Computed values

Task: estimate the r²SCAN result for Ca_Al-V_N in w-AlN (in the q = 0 charge state) (remark: the vacancy's electrons may be shared out unevenly).
Answer: mean Bader charge on 2 N atoms at 3.6 Å from the defect centre -2.40 e

Task: estimate the r²SCAN result for an O atom (bonded to 2 In and 1 Ga; to 3 In and 1 Ga without the defect; 3.18 Å from the defect) at interstitial H (charge -1; as a hydroxyl; nearest metals In at 2.6 Å, In at 2.7 Å, In at 2.7 Å, In at 2.8 Å and In at 2.9 Å) in amorphous In-Ga-Zn oxide (In:Ga:Zn = 2:3:1) (remark: such values missed their lab check; a learned potential made the glass; it may ionize in a larger cell; metals trap two of the electrons, and in HSE06 such forms are almost never as stable as charge +1; includes a lasting rearrangement of the glass; the sign means little, as η is near 1).
Answer: nuclear quadrupole coupling constant C_Q of ¹⁷O 4.77 MHz and quadrupole asymmetry parameter η 0.92

Q: What does r²SCAN give for an O atom (bonded to 1 In, 1 Ga and 1 Zn; 3.45 Å from the defect) at an O vacancy holding one H (charge -1; as H on metal; the missing O was bonded to 2 In, 1 Ga and 1 Zn; nearest metals In at 1.8 Å, In at 2.2 Å, Ga at 2.4 Å, Zn at 2.8 Å and Zn at 3.4 Å) in non-crystalline In–Ga–Zn oxide with [In]:[Ga]:[Zn] = 2:1:3 (remark: not checked against measurements; a learned potential made the glass; it may ionize in a larger cell; metals trap two of the electrons, and in HSE06 such forms are almost never as stable as charge +1; includes a lasting rearrangement of the glass; without the cell's charged background, about 0.2 eV higher per unit of positive charge; with the core hole its sign may differ)?
A: The initial-state contribution to the O 1s binding energy shift from the average over O atoms in the defect-free film is -0.14 eV and the defect-induced initial-state shift in the O 1s binding energy of the same atom is 0.07 eV.

Task: estimate the GGA-PBEsol result for C interstitial at the asymmetric Σ27 (1 4̄ 1)/(1̄1 4̄ 5) grain boundary in fcc Ir (35.4° misorientation) (site ranked 105 of 148 by stability with a machine-learned interatomic potential (1 = most stable), 1.06 solute atoms/nm²) (remark: not checked against measurements).
Answer: ΔE_seg (reference: solute at its most stable site in bulk Ir, negative = favourable) -0.51 eV

Q: What does r²SCAN give for N_As-Si_Ga in zinc-blende GaAs (space group F4̄3m, no. 216) (lowest-energy configuration for each charge state) (remark: the pair may not be bound)?
A: The charge-state transition level (-1/+1) referenced to the VBM is 0.92 eV, the pressure coefficient of the (+1/-1) transition level relative to the valence band maximum is 21 meV/GPa and the pressure coefficient of EC − ε(+1/-1) is 89 meV/GPa.

Q: What does HSE06 on r2SCAN geometries give for an In atom (bonded to 5 O at 2.09 to 2.16 Å) (the higher in coupling of 2 such) in amorphous In-Zn mixed oxide with a molar In-to-Zn ratio of 5:1 (quenched structure 4, no defects) (remark: such values missed their lab check, which had only other elements; a learned potential made the glass)?
A: The ¹¹⁵In quadrupole coupling C_Q (eQV_zz/h) is 228 MHz.

Task: estimate the HSE06 on r2SCAN geometries result for an O atom (bonded to 2 In and 2 Zn at 2.01 to 2.21 Å) in non-crystalline In–Ga–Zn oxide with [In]:[Ga]:[Zn] = 1:1:2 (quenched structure 8, no defects) (remark: such values missed their lab check; a learned potential made the glass).
Answer: nuclear quadrupole coupling constant C_Q of ¹⁷O 3.57 MHz

Q: What does GGA-PBEsol give for diffusion of the interstitial F along the Σ3 (112)[1-10] symmetric tilt grain boundary in L12 Al3Sc (remark: not checked against measurements)?
A: The E_segr vs the same defect in bulk Al₃Sc (<0 = bound) is -1.01 eV.